DFT results

At the r2SCAN+rVV10 level, monoclinic Na2Sn3ON2 in No. 8 shows a K_0 of 49 GPa.

At the DFT-r2SCAN level, trigonal Sc3HfC2 in No. 164 shows a K_0 of 93 GPa.

At the DFT-r2SCAN level, tetragonal Nb2OsB2 in No. 128 shows a K_0 of 300 GPa.

At the DFT-r2SCAN level, Ba2SrMgTa2O9 in P3m1 shows a K_0 of 149 GPa.